{"compound": "symmetric [1-100]-tilt grain boundary on (11-22) in hcp Ru", "system": "T = 0 K, tension along the boundary normal with fixed in-plane cell, 44-site bicrystal 4.7 Å wide at its narrowest, 13 Å boundary separation, cutoff 450 eV, ε referenced to the clean bicrystal's length", "method": "r2SCAN", "remark": "a rearranged structure's, as it gave way in part first, so it may depend much on the loading steps", "length of the Ru–Ru bond that lengthens most under the load, at the highest stress [Å]": 3.77, "radius of the largest void, to the nearest nucleus, at the highest stress [Å]": 2.0, "max. lateral slip, neighbouring atoms, at peak stress [Å]": 0.4}